[PBE] ScNbO4 (space group Cmc2_1): E_form = -3.00 eV atom⁻¹
[MACE-MPA-0 (machine-learned potential)] SmGd (space group P6_3/mmc): E_form = -0.01 eV atom⁻¹
[PBEsol] Cd3Zn3S5Se (space group Pmm2): E_form = -0.51 eV atom⁻¹
[PBE] IrCoSi4 (space group R-3m): E_form = -0.46 eV atom⁻¹
[PET-OMAD-S (machine-learned potential)] ordered PbSe0.25Te0.75 (space group C2/m): E_form = -0.41 eV atom⁻¹
[optB86b-vdW] Zr7Nb2 (space group P-6m2) (remark: doubtful: it includes the strain energy of another functional's geometry): E_form = 0.08 eV atom⁻¹
[r2SCAN] CoNiCu4 (space group R-3m) (remark: doubtful: it includes the strain energy of another functional's geometry): E_form = 0.55 eV atom⁻¹
[PET-OMat-S (machine-learned potential)] TaNbVN3 (space group P3m1): E_form = -1.14 eV atom⁻¹
[r2SCAN] HfTi2O6 (space group C2) (remark: doubtful: it includes the strain energy of another functional's geometry): E_form = -3.32 eV atom⁻¹
[r2SCAN] Sr3Hf2SnO9 (space group P4/mmm): E_form = -3.31 eV atom⁻¹
[PET-OMat-S (machine-learned potential)] ZnZr2NiIn (space group Cmmm): E_form = -0.42 eV atom⁻¹
[PET-MAD-S 1.6+D3(BJ) (machine-learned potential)] InGa7Sb8 (space group P3m1): E_form = -0.19 eV atom⁻¹